Simulation summary

GFN1-xTB (tight binding) predicts that bismuth replacing titanium (Bi_{Ti}) in a sheet of TiSe2 (with 14.3% bismuth) has a density of electronic states g(E) within roughly 0.4 eV on either side of the Fermi level of 0.938 states/eV per atom.
GGA-PBEsol gives a (010) slab of GaAlAs2 (Cm, no. 8) (4.0 Å thick film) a calculated band gap of 1.87 eV.
GGA-PBE predicts that a neutral vacant arsenic site (Va_{As}) in Li6SbAs (R-3m, no. 166) (supercell size: 32 atoms) has a largest atomic spin magnetic moment of 0.015 μ_B.
rev-vdW-DF2 gives a sheet of W2S3Se (Pm) (1 layer) an EA of 3.90 eV.
GGA-PBE gives a (110) slab of FeCoB (Fmmm, no. 69) (5.3 Å thick film) (remark: doubtful: it includes the strain energy of another functional's geometry) a surface energy per unit area of 2.77 J m⁻².
LDA predicts that the (001) surface of BaSi (Cmcm) (10.2 Å film) has a WF of 2.25 eV.
r²SCAN predicts that a neutral vacant hafnium site (Va_{Hf}) (next to 6 N) in Hf4CN3 (Pm-3m, no. 221) (supercell size: 32 atoms) has a density of electronic states g(E) within roughly 0.4 eV on either side of the Fermi level of 0.210 states/eV per atom.
PET-OMat-S (machine-learned potential) predicts that a neutral vacant aluminum site (Va_{Al}) (next to 6 Al, 2 Ni and 4 W) in W2NiAl5 (P4/mmm, no. 123) (32-atom simulation cell, with respect to the elemental phases) has a defect formation enthalpy ΔHf of 2.44 eV.
r²SCAN predicts that a (11-20) slab of SrMn2As2 (P-3m1, no. 164) (4.0 Å thick film) (remark: not the ground state) has a net magnetization of 1.60 μ_B/atom.
PET-OMat-S (machine-learned potential) gives Si6Sn5Ge (Cm, no. 8) a modulus of rigidity (Hill average) of 36.14 GPa, an isotropic Young's modulus in the Voigt–Reuss–Hill (VRH) scheme of 89.05 GPa, a highest Gamma-point phonon wavenumber of the calculated cell of 437.7 1/cm, an excess enthalpy over a mechanical mixture of Cm SiGe and Cm SiSn of -8.134 meV atom⁻¹, a Voigt-Reuss-Hill Poisson ratio ν_VRH of 0.232 and a Vickers hardness (empirical model) of 5.458 GPa.
PBE+rVV10L gives a (10-10) slab of Mg2ZnO3 (P-3m1, no. 164) (5.2 Å thick film) (remark: doubtful: it includes the strain energy of another functional's geometry) a surface energy per unit area of 2.40 J m⁻².
GGA-PBEsol gives a neutral vacant niobium site (Va_{Nb}) in TiNbC (P3m1, no. 156) (27-atom simulation cell, with respect to the elemental phases) a defect formation enthalpy ΔHf of 4.81 eV.